Computed values

Q: What does r2SCAN+rVV10 give for a 2-atom cobalt cluster adsorbed on the (2×1)-reconstructed Si(100) surface passivated by one NH2 and one H per dimer, with all NH2 aligned on one side of the row (putative ground state, reactive adsorption included) (remark: an atom lies within the surface; it reacts with the surface, and a lower structure may well be missing)?
A: The minimum Co–Co distance within the cluster is 2.63 Å, the closest contact with a surface N atom is 2.04 Å, the Bader net charge on the supported cluster (positive = electron-deficient) is -0.46 e, the m_s of the cluster (Hirshfeld, net) is 1.8 μB and the adhesion energy of the cluster to the support, without cluster relaxation energy (positive = attractive) is 5.80 eV.

Task: estimate the r2SCAN+rVV10//rev-vdW-DF2 result for loss of one H atom from adsorbed CH3NHCH2 to the surface, forming CH3NHCH* and H*, on Si-terminated CoSi2(111) (remark: not checked against measurements).
Answer: reaction energy relative to isolated adsorbed species, without coadsorbate interactions 0.10 eV

Task: estimate the RPBE+D4 result for As substituting for Si at the coincidence interface of Si-terminated CoSi2(111) with two sheets of graphene (one solute in every 1.10 nm², 3:7 surface cells coincident, 10.9° twist, graphene lattice strained by 0.1% and 0.1%) (remark: not checked against measurements; an idealized interface, with no sites tried inside the graphene).
Answer: segregation energy at the most stable site, relative to a substitutional site in bulk CoSi2 (negative = favorable segregation) -1.45 eV

Q: What does HSE06 give for an In vacancy–H complex near the amorphous Al2O3/bixbyite In2O3(001) interface (3.7 Å deep in bixbyite-phase In2O3, relative to interface 1) (remark: one site in one model; this method missed its lab check)?
A: The isotropic HFCC (17O) of the atom with the largest spin population, charge state +2 is -23.4 MHz.

Q: What does PBEsol give for Ba-doped rutile TiO2 with 1 Ba replacing Ti and 2 interstitial H per 16 formula units (lowest-energy configuration in the search, zero-stress geometry, symmetry P1, a ≤ b along the parent rutile axes) (remark: the same calculation in r2SCAN+rVV10 missed its lab check; the rutile cell is partly reconstructed; the rutile cell can't hold a distortion that may lower it; the cell is polar, so this may be a frozen ferroelectric's response; undoped rutile TiO2 comes out much too soft)?
A: The wavenumber of the soft transverse optical phonon polarised along a is 98 cm^-1, the b-axis soft-mode frequency is 98 cm^-1, the soft-mode wavenumber along c is 101 cm^-1, the ratio of the soft-mode dielectric strength to the ionic permittivity along a is 0.13, the relative contribution of the soft mode to the lattice dielectric constant along b is 0.11 and the fractional soft-mode contribution to ε_ion along c is 0.14.

Q: What does PBEsol ΔSCF on r2SCAN+rVV10 geometries give for an F atom (in F5Mo; bonded to Mo, and to Al of the surface; F-Mo 2.06 Å, F-surface Al 1.84 Å) of reacted MoF6 (split into F5Mo (on Al and Ru) and F (on Al and Ru)) on bare (110) face of RuAl (coverage = 1.00/nm2) (remark: its lab check passed, but had no case like this; other products may be lower)?
A: The F 1s XPS peak position on a Fermi-referenced binding-energy scale calibrated with one measured line is 685.11 eV.

Task: estimate the r2SCAN+rVV10//rev-vdW-DF2 result for Mo((CH3)3CNH2)(NH2)* dissociation to Mo(NH2)* + (CH3)3CNH2* on β-Mo2N(001) (Mo/N-terminated) (remark: the same calculation in rev-vdW-DF2 missed its lab check; an earlier saddle may be higher).
Answer: activation energy from the adsorbed reactant 0.85 eV

Q: What does r2SCAN with HSE06 band edges give for Si on As's site in zinc-blende GaAs in F-43m (in the growth that favours it most, with chemical potentials relative to the elements of 0 eV for Si and -0.9 eV for As) (remark: not checked against measurements)?
A: The formation energy at the VBM for charge state -1 is 0.95 eV and the defect formation energy E^f for a mid-gap Fermi level is 0.27 eV.

Q: What does HSE06-D3(BJ)//r2SCAN+rVV10 give for the reaction HfCl4 → HfCl3* + Cl* (dissociative adsorption) on bare bixbyite In2O3(111) (1.78 nm² surface cell) (remark: not checked against measurements; other bonds change too)?
A: The ΔE_ads before reaction (negative if bound) is -2.96 eV and the reaction energy from separated reactants to product is -3.00 eV.

Q: What does ωB97X-D3(BJ) give for the transition state of the gas-phase ligand exchange MoH2Cp2 + Al(CH3)2Cl → MoHCp2Cl + AlH(CH3)2 (reaction path with 2S+1 = 1)?
A: The Mo···H separation in the bond undergoing cleavage is 2.47 Å, the Mayer bond order of the breaking Mo–H bond is 0.22, the Al···Cl separation in the bond undergoing cleavage is 2.25 Å, the Mayer bond order of the breaking Al–Cl bond is 0.69, the length of the developing molybdenum–chlorine bond is 3.01 Å and the Mayer bond order of the forming Mo-Cl bond is 0.34.

Task: estimate the transition-state theory on r2SCAN+rVV10 result for the reaction Si2H6(g) + H* → Si2H5* + H2(g) (exchange with a surface group; the molecule's Si atom gives one of its own H atoms to the leaving group, and takes the surface's) at a surface Ge atom next to Si on H/Si(001)-(2×1) (2.36 nm² surface cell) (remark: not checked against measurements).
Answer: log10 of the gas-surface reaction rate in s⁻¹ per free site at a reactant gas pressure of 1 Torr and 400 °C -10.3, log10 of the gas-surface reaction rate in s⁻¹ per free site at a reactant gas pressure of 1 Torr and 600 °C -7.0, log10 of the gas-surface reaction rate in s⁻¹ per free site at a reactant gas pressure of 1 Torr and 800 °C -4.9, log10 of the gas-surface reaction rate in s⁻¹ per free site at a reactant gas pressure of 1 Torr and 1000 °C -3.5, log10[k(400 °C)/s⁻¹], starting from the adsorbed state -1.9 and log10[k(600 °C)/s⁻¹], starting from the adsorbed state 1.8

Q: What does ωB97X-D3(BJ) give for the gas-phase reaction Si(CH3)3(NHSi(CH3)3) + cyclo[NHSiH2NHSiH2] → Si(CH3)3(cyclo[NSiH2NHSiH2]) + Si(CH3)3(NH2) (second reactant: a molecular model of a silazane ring of two Si; surface modeled: silicon nitride)?
A: The length of the new silicon–nitrogen bond in the first reaction product is 1.73 Å, the MBO of the newly formed Si–N bond in product 1 is 1.06, the net atomic charge on the first product's reaction-site Si from Hirshfeld population analysis is 0.43 e, the interatomic distance R(H-N) of the newly created bond in the second product is 1.01 Å and the H-N Mayer BO (bond formed, product 2) is 0.95.

Task: estimate the HSE06 result for the point defect Si_Hf in monoclinic hafnium(IV) oxide (Δμ_i = 0 for all elements, relative to the elemental phases) (remark: a hybrid suits this metal reservoir poorly; not checked against measurements).
Answer: formation energy at the VBM for charge state -2 14.48 eV

Task: estimate the rev-vdW-DF2 result for the band of the O-H stretch of hydrogen-bonded OH bonded to Si (2 modes per cell) at the reacting site before the step Hf-O-H* + SiCl4 → Hf-O-SiCl3* + HCl (earlier: HfCl4 binds at O-H and loses Cl as HCl, then H2O replaces the grafted group's Cl with OH, releasing HCl (three times)) on α-cristobalite SiO2(101) with 4.9 single silanols per nm² (1.6 nm² cell).
Answer: average interatomic distance in the bonds that stretch 0.995 Å

Q: What does optB88-vdW//rev-vdW-DF2 give for the reaction Rh(CH2CHCCH2)(Cp)* → Rh(Cp)* + CH2CHCCH2* on Rh(211) (remark: this method puts whole depositions too far uphill)?
A: The reaction energy relative to isolated adsorbed species, without coadsorbate interactions is -0.19 eV.

Q: What does transition-state theory on HSE06-D3(BJ)//r2SCAN+rVV10 give for the reaction PH3 → PH2* + H* (with the H going to the surface's N or O, opening one of the surface's Si-N bonds) on amorphous Si2N2O (1.7 NH2/nm², 3.4 OH/nm², 3.4 NH/nm²) (lateral cell area 1.18 nm², under 10 Pa of gas) (remark: r2SCAN+rVV10 missed its lab check on sticking probabilities; its edge-sharing tetrahedra may be unusually reactive; one patch of a glass that a learned potential made; the slab has a lower form)?
A: The Arrhenius activation energy for reaction from the adsorbed state (250 °C) is 1.88 eV, the log10 of the rate constant from the adsorbed state in s⁻¹ at 250 °C is -7.0, the log k_b (base 10, backward reaction, s⁻¹) at 250 °C is 0.0 and the log10 of the site-normalised forward rate (s⁻¹) at 250 °C, reverse step neglected is -13.9.

Task: estimate the r²SCAN result for cleavage along the (10-10) plane of aluminum(III) oxide in R-3c, rhombohedral (corundum lattice, split between atomic layers spaced by 1.15 Å, exposing oxygen on each side) (remark: on a k-mesh that may miss the band edges).
Answer: calculated E_g (rigid opening δ = 0.15 Å) 6.90 eV, calculated E_g (rigid opening δ = 0.3 Å) 6.47 eV, calculated E_g (rigid opening δ = 0.45 Å) 5.94 eV, calculated E_g (rigid opening δ = 0.52 Å) 5.67 eV, calculated E_g (rigid opening δ = 0.6 Å) 5.37 eV and calculated E_g (rigid opening δ = 0.8 Å) 4.62 eV

Q: What does ωB97M-V//ωB97X-D3(BJ) give for the gas-phase dissociation AlH(OEt) → Al(OEt) + H (remark: not checked against measurements)?
A: The BDE at 0 K is 1.29 eV.

Q: What does a collision-limit estimate on ωB97M-V//PBE0-D3(BJ) give for the gas-phase reaction [GaEt]2 → 2 GaEt (remark: not checked against measurements; at the collision or kT/h limit)?
A: The log10 k_∞ (s⁻¹), upper bound, 200 °C is 13.0, the log10 k_∞ (s⁻¹), upper bound, 300 °C is 13.1 and the log10 k_∞ (s⁻¹), upper bound, 400 °C is 13.1.

Q: What does r2SCAN+rVV10 give for V/1H-MoS2 monolayer with one upper-face S monovacancy (one V atom, no substrate) (in its adsorbed configuration, reached from the upper face)?
A: The net Bader charge of V is 0.96 e, the μ_V (Hirshfeld) is 1.86 μB, the total spin moment M_tot is 1 μB, the r_min(V–Mo) is 2.57 Å and the r_min(V–S) is 2.61 Å.

Q: What does ωB97X-D3(BJ) give for gaseous WSCl2 (name: dichlorosulfidotungsten) (remark: a ground state's spin is unsure)?
A: The internuclear separation R(W–S) is 2.086 Å, the center–ligand internuclear distance R(W–Cl) is 2.260 Å, the Cl-W-Cl bond angle is 121 deg and the angle between the W–Cl and W–S bonds is 119 deg.

Q: What does ωB97M-V without VV10//ωB97X-D3(BJ) give for gaseous InMe2(NiPr2) (name: (diisopropylamido)dimethylindium)?
A: The electric dipole moment is 0.27 D.

Q: What does HSE06 on r2SCAN geometries give for an In atom (bonded to 6 O; 2.71 Å from the defect) at interstitial H (charge -1; as a hydroxyl; nearest metals Ga at 2.4 Å, Zn at 2.5 Å, Zn at 2.6 Å, In at 2.7 Å and In at 2.8 Å) in non-crystalline InGaZnO4 formed by cooling at 3 kelvin per picosecond (remark: such values missed their lab check, which had only other elements; a learned potential made the glass; metals trap two of the electrons, and in HSE06 such forms are almost never as stable as charge +1; includes a lasting rearrangement of the glass)?
A: The nuclear quadrupole interaction constant C_Q(¹¹⁵In) is 113 MHz.

Task: estimate the PBE0-D3(BJ) result for the gas-phase reaction MoCl5 + HF → MoFCl4 + HCl (remark: not checked against measurements; the barrier from the reactants' complex may be much higher).
Answer: single-step enthalpy of the transition state relative to separated reactants at 298 K 20.2 kJ/mol and ΔS^‡ of the elementary step at 298 K and 1 bar, vs. separated reactants -140 J/(mol K)

Q: What does HSE06 on r2SCAN+rVV10 geometries give for zinc blende AlN with Be on 6.25% of the cation sites and compensating vacancies on 2.08% of the N sites (stress-free, one quasi-random Al45Be3N47 cell) (remark: this method missed its lab check)?
A: The calculated energy gap (counting any defect levels) is 2.88 eV.

Task: estimate the CCSD(T)//ωB97X-D3(BJ) result for H⁺ fragment ion production via e⁻ + GeH3(SH) → GeH2(SH) + H⁺ + 2e⁻ in the gas phase (remark: not checked against measurements).
Answer: thermochemical threshold at 0 K 17.08 eV

Task: estimate the r2SCAN + Boltzmann transport with a constant mean free path result for ZrCu in P21/m (r2SCAN structure, axes a < b < c) (remark: not checked against measurements; the lattice has imaginary phonons at 295 K in one or more functionals).
Answer: [ρ(B) − ρ(0)]/ρ(0) (orbital, B ⊥ J, mean of three axes, Bλ = 100 T nm) 1.3 %, [ρ(B) − ρ(0)]/ρ(0) (orbital, B ⊥ J, mean of three axes, Bλ = 1000 T nm) 35 %, orbital LMR at B × MFP = 100 T nm (mean of three axes) 0.55 % and orbital LMR at B × MFP = 1000 T nm (mean of three axes) 12 %

Task: estimate the r²SCAN result for HfRuP in P-62m (remark: not checked against measurements; the phonons aren't converged; the lattice has imaginary phonons at 295 K in one or more functionals).
Answer: resistivity–mean free path product for transport along a, constant-λ approximation 33.0 ×10⁻¹⁶ Ω m², product of bulk resistivity and electron mean free path for current along c, with constant mean free path 7.84 ×10⁻¹⁶ Ω m² and product of bulk resistivity and electron mean free path, averaged over current directions, with constant mean free path 15.9 ×10⁻¹⁶ Ω m²

Q: What does ωB97M-V//ωB97X-D3(BJ) give for gaseous TaCl3(OtBu) (name: (tert-butoxo)trichlorotantalum)?
A: The Ta 5d weight in the hole orbital created by vertical ionization is 66 %, the Cl 3p weight in the hole orbital created by vertical ionization is 18 %, the Ta 6s weight in the hole orbital created by vertical ionization is 7 %, the residual weight of the vertically ionized orbital after projecting out the occupied free-atom shells is 5 % and the RMS radius of the orbital vacated by vertical ionization is 1.6 Å.

Q: What does harmonic transition-state theory on r2SCAN+rVV10//rev-vdW-DF2 give for the reaction Mo(PhEt)2* + O* → Mo(cyclo[C(CHCH3)CHCHCHCHCH])(PhEt)* + OH* on Mo(111) (PhEt: ethylbenzene) (remark: the same calculation in rev-vdW-DF2 missed its lab check on barriers; a lower minimum lies just before the saddle)?
A: The base-10 logarithm of the per-site forward rate constant in s⁻¹ at 200 °C and unit coverages is 13.0, the base-10 logarithm of the per-site forward rate constant in s⁻¹ at 300 °C and unit coverages is 13.0 and the base-10 logarithm of the per-site forward rate constant in s⁻¹ at 400 °C and unit coverages is 12.8.

Task: estimate the optB88-vdW//rev-vdW-DF2 result for the reaction AlCpI2* → AlI2* + (Cp)* on Al/Rh-terminated RhAl(110) (remark: this method puts whole depositions too far uphill; a pose with a barely broken bond is lower).
Answer: reaction energy relative to isolated adsorbed species, without coadsorbate interactions 0.02 eV

Task: estimate the transition-state theory on rev-vdW-DF2//r2SCAN+rVV10 result for dimethylbis(methylcyclopentadienyl)hafnium adsorbed on a full inhibitor layer of acetylacetone (enol) (bound by Hacac + NH2* → C5H7O2* + NH3; 3.4 per nm²) on a-Si3N4 slab terminated by NH2 (4.3 nm⁻²) and NH (4.3 nm⁻²) (lateral cell area 1.16 nm², under 10 Pa of gas) (remark: not checked against measurements; one patch of a glass that a learned potential made; the slab has a lower form; with estimated vibrations).
Answer: log10(θ) at adsorption-desorption equilibrium for the intact molecule, 250 °C, reactions ignored -8.7